Computed values

RPBE//rev-vdW-DF2 run on Al(dmap)(CH3) adsorbed on Al-terminated θ-CuAl2(001) precovered with 10.9 O per nm², 1.83 nm² cell, dmap: 1-dimethylamino-2-propoxide (remark: the same calculation in rev-vdW-DF2 missed its lab check on clean surfaces; the surface itself rearranges; the layer rearranges into a lower form than its reference) finished: formation energy (against Al(s), CH4(g), H2O(g), NH3(g) and H2(g)) = 4.09 eV
RPBE//rev-vdW-DF2 run on SiClN(CH3)2* on Co/Si-terminated CoSi(100) (remark: the same calculation in rev-vdW-DF2 missed its lab check) finished: formation energy (against CH4(g), NH3(g), SiH4(g), HCl(g) and H2(g)) = 0.91 eV
rev-vdW-DF2 run on RuCl2(CO)(ads) on Cl-precovered Ru(0001) with an Cl areal density of 5.9 × 10^14 cm⁻², 1.02 nm² cell (remark: this method missed its lab check on clean surfaces; an adsorbed state may be short-lived) finished: formation energy (against Ru(s), CH4(g), H2O(g), HCl(g) and H2(g)) = 1.08 eV, change in adsorption energy from the clean surface (positive if weaker) = 1.66 eV
r²SCAN+rVV10//rev-vdW-DF2 run on Mo(CH3NCH2)(N(CH3)2)3 adsorbed on Mo(110) precovered with 14.3 Si per nm², 1.75 nm² cell (remark: the same calculation in rev-vdW-DF2 missed its lab check on clean surfaces; an adsorbed state may be short-lived) finished: formation energy (against Mo(s), CH4(g), NH3(g) and H2(g)) = 7.42 eV, change in adsorption energy from the clean surface (positive if weaker) = 2.07 eV
HSE06 run on O at an interstitial site in amorphous In-Ga-Zn oxide (In:Ga:Zn = 2:1:2 at. ratio), mean over sites, Fermi level at the conduction band minimum, against ½O2 (remark: a learned potential made the glass; not checked against measurements, and a related check on crystals missed) finished: formation energy (charge 0) = 0.89 eV, formation energy (charge -2) = -0.55 eV
DD-PBE0 run on N-doped amorphous In-Zn-O (one N_O, In:Zn = 1:2), at an O site originally bonded to Zn at 1.95 Å, Zn at 2.03 Å, In at 2.12 Å, In at 2.51 Å, Fermi level at the conduction band minimum, against ½N2 and ½O2 (remark: a learned potential made the glass; not checked against measurements, and a related check on crystals missed; one site in one model; includes a lasting rearrangement of the glass) finished: formation energy (charge +1) = 5.53 eV
HSE06 (relaxed in HSE06) run on interstitial O in amorphous InGaZnO4 of low density (5.24 g/cm³), at a site where it rests at charge 0 as a peroxide ion, with O bonded to Ga at 1.93 Å, In at 2.28 Å, and O bonded to Zn at 1.96 Å, In at 2.22 Å, Fermi level at the conduction band minimum, against ½O2 (remark: a learned potential made the glass; not checked against measurements, and a related check on crystals missed; one site in one model; a lower form of another sort isn't counted) finished: formation energy (charge -1) = 0.51 eV
optB88-vdW//rev-vdW-DF2 run on CH adsorbed on Rh(111) precovered with 4.0 I per nm², 1.01 nm² cell (remark: the same calculation in rev-vdW-DF2 missed its lab check on clean surfaces) finished: formation energy (against CH4(g) and H2(g)) = 0.94 eV, change in adsorption energy from the clean surface (positive if weaker) = 0.29 eV
RPBE//rev-vdW-DF2 run on SiCl3 adsorbed on Si-terminated tetragonal MoSi2(112) (remark: the same calculation in rev-vdW-DF2 missed its lab check; some starts fell apart, so it may be short-lived) finished: formation energy (against HCl(g), SiH4(g) and H2(g)) = -2.63 eV
r²SCAN+rVV10//rev-vdW-DF2 run on adsorbed CH2CH2OH on Ir(111) (remark: the same calculation in rev-vdW-DF2 missed its lab check) finished: formation energy (against CH4(g), H2O(g) and H2(g)) = 1.10 eV
DD-PBE0 run on N-doped amorphous Ga-Zn-O (one N_O, Ga:Zn = 2:1), at an O site originally bonded to Ga at 1.85 Å, Ga at 2.03 Å, Zn at 2.12 Å, Zn at 2.15 Å, Fermi level at the conduction band minimum, against ½N2 and ½O2 (remark: a learned potential made the glass; not checked against measurements, and a related check on crystals missed; one site in one model; includes a lasting rearrangement of the glass) finished: formation energy (charge +1) = 6.34 eV
rev-vdW-DF2 run on AlI4 adsorbed on the (110) facet of Al3Ti with Al as the terminating layer (remark: this method missed its lab check; a pose with a barely broken bond is lower; some starts fell apart, so it may be short-lived) finished: formation energy (against Al(s), HI(g) and H2(g)) = -5.66 eV
DD-PBE0 run on one absorbed water molecule (undissociated or split into a hydroxyl pair) in an amorphous oxide with cation ratio In:Ga:Zn = 5:1:3, at a site beside a void where it rests at charge 0 as two hydroxyls, with O bonded to Zn at 1.93 Å, In at 2.14 Å, and O bonded to In at 2.18 Å, Zn at 2.22 Å, In at 2.25 Å, Fermi level at the conduction band minimum, against water vapour (remark: a learned potential made the glass; not checked against measurements, and a related check on crystals missed; without dispersion; one site in one model) finished: formation energy (charge 0) = -0.54 eV
rev-vdW-DF2 run on CH3CH2CH adsorbed on the (110) facet of Mo3Si with Si as the terminating layer (remark: this method missed its lab check) finished: formation energy (against CH4(g) and H2(g)) = 2.01 eV
r²SCAN+rVV10//rev-vdW-DF2 run on Hf(NH2)(HF)F* on Hf/N-terminated HfN(100) (remark: the same calculation in rev-vdW-DF2 missed its lab check; the program warned about an electronic state; some starts fell apart, so it may be short-lived) finished: formation energy (against Hf(s), HF(g), NH3(g) and H2(g)) = -4.37 eV
r²SCAN+rVV10//rev-vdW-DF2 run on Al(acac)I adsorbed on Al/Co-terminated CoAl(110), acac: acetylacetonate (remark: the same calculation in rev-vdW-DF2 missed its lab check; a pose with a barely broken bond is lower; some starts fell apart, so it may be short-lived; the slab's lower magnetic state isn't used) finished: formation energy (against Al(s), CH4(g), H2O(g), HI(g) and H2(g)) = 0.59 eV
HSE06 run on Cl-doped amorphous In-Zn-O (one Cl_O, In:Zn = 1:5), at an O site originally bonded to Zn at 1.96 Å, Zn at 1.98 Å, Zn at 2.00 Å, In at 2.23 Å, Fermi level at the conduction band minimum, against ½Cl2 and ½O2 (remark: a learned potential made the glass; not checked against measurements; one site in one model) finished: formation energy (charge +1) = 1.46 eV
RPBE//rev-vdW-DF2 run on adsorbed CH3C(O)NCH on Co(0001) (remark: the same calculation in rev-vdW-DF2 missed its lab check) finished: formation energy (against CH4(g), NH3(g), H2O(g) and H2(g)) = 4.97 eV
DD-PBE0 run on N on O's site in amorphous In-Ga-Zn oxide (In:Ga:Zn = 2:1:3), at an O site originally bonded to Ga at 1.78 Å, Zn at 1.88 Å, Zn at 1.97 Å, Fermi level at the conduction band minimum, against ½N2 and ½O2 (remark: a learned potential made the glass; not checked against measurements, and a related check on crystals missed; one site in one model) finished: formation energy (charge +1) = 5.27 eV, formation energy (charge -1) = 3.91 eV
DD-PBE0 run on O interstitial in amorphous Ga-Zn-O (Ga:Zn = 1:2), at a site where it rests at charge 0 as a peroxide ion, with O bonded to Zn at 1.97 Å, Zn at 2.04 Å, Zn at 2.20 Å, and O bonded to Zn at 2.01 Å, Ga at 2.20 Å, Zn at 2.50 Å, Fermi level at the conduction band minimum, against ½O2 (remark: a learned potential made the glass; not checked against measurements, and a related check on crystals missed; a single hole may be bound too weakly; one site in one model) finished: formation energy (charge -1) = -0.77 eV
HISS run on an O vacancy holding one H in amorphous In-Zn oxide (In:Zn = 1:3), mean over sites, Fermi level at the conduction band minimum, against ½O2 and ½H2 (remark: a learned potential made the glass; not checked against measurements; some of its traps are shallow in r2SCAN, and may ionise in a larger cell) finished: formation energy (charge -1) = 4.97 eV
HISS run on F on O's site in amorphous In-Ga-Zn oxide (In:Ga:Zn = 1:4:1), at an O site originally bonded to Ga at 1.91 Å, Zn at 1.92 Å, In at 2.44 Å, Fermi level at the conduction band minimum, against ½F2 and ½O2 (remark: a learned potential made the glass; not checked against measurements; one site in one model) finished: formation energy (charge +1) = -0.56 eV, formation energy (charge -1) = -0.38 eV
HSE06 run on C_i near the SiO2/4H-SiC interface, polar (0001) and (000-1) faces, 0.7 Å into the 4H-SiC from interface 2, the C face, (000-1), of 4H-SiC against SiO2, bonded to 1 C + 3 Si at charge +2, bonded to 1 C + 1 H + 2 Si at charge -2, Fermi level at the VBM of 4H-SiC, against graphite (remark: one site in one model; not checked against measurements) finished: formation energy (charge +2) = 2.33 eV, formation energy (charge +1) = 2.86 eV, formation energy (charge 0) = 4.05 eV
PBEsol run on the Al vacancy on fcc Al(110), ideal cut (remark: not checked against measurements; this ideal face wouldn't be stable in equilibrium) finished: formation energy (against the bulk) = 0.10 eV
optB88-vdW//rev-vdW-DF2 run on SiH3SiHSiH3 adsorbed on Si-terminated ZrSi2(021) (axes c < a < b) (remark: the same calculation in rev-vdW-DF2 missed its lab check) finished: formation energy (against SiH4(g) and H2(g)) = -1.35 eV
r2SCAN run on interstitial H near the interface of HfO2/SiO2 on Si(110), 1.7 Å into the amorphous SiO2 from interface 4, the lower (110) face of Si against SiO2, bonded to 1 O at charge +1, bonded to 2 Hf at charge -1, Fermi level at the VBM of Si, against H2 molecules (remark: one site in one model; the H stays a proton, with its electrons on the stack's own atoms; a charge may be bound only by the small cell; not checked against measurements) finished: formation energy (charge 0) = 1.89 eV
r²SCAN+rVV10//rev-vdW-DF2 run on SiBr2CH3 adsorbed on Si-terminated HfSi(210) (axes b < c < a) (remark: the same calculation in rev-vdW-DF2 missed its lab check) finished: formation energy (against CH4(g), SiH4(g), HBr(g) and H2(g)) = -3.40 eV
RPBE//rev-vdW-DF2 run on CNH adsorbed on Si-terminated C54-TiSi2(111) (remark: the same calculation in rev-vdW-DF2 missed its lab check; the surface itself rearranges) finished: formation energy (against CH4(g), NH3(g) and H2(g)) = 2.96 eV
optB88-vdW//rev-vdW-DF2 run on AlHI* on Al/Ni-terminated NiAl(110) (remark: the same calculation in rev-vdW-DF2 missed its lab check) finished: formation energy (against Al(s) and HI(g)) = -2.14 eV
rev-vdW-DF2 run on Ta(HCl)(NH2)Cl* on the N-terminated ε-TaN(10-11) surface (remark: this method missed its lab check; some starts fell apart, so it may be short-lived) finished: formation energy (against Ta(s), HCl(g), NH3(g) and H2(g)) = -3.56 eV
RPBE//rev-vdW-DF2 run on CH3C(CH3)N adsorbed on the (110) facet of Al3Ta with Al as the terminating layer (remark: the same calculation in rev-vdW-DF2 missed its lab check) finished: formation energy (against CH4(g), NH3(g) and H2(g)) = 2.61 eV
r²SCAN+rVV10//rev-vdW-DF2 run on OSiO adsorbed on the (111) facet of CoSi2 with Si as the terminating layer (remark: the same calculation in rev-vdW-DF2 missed its lab check) finished: formation energy (against H2O(g), SiH4(g) and H2(g)) = -2.58 eV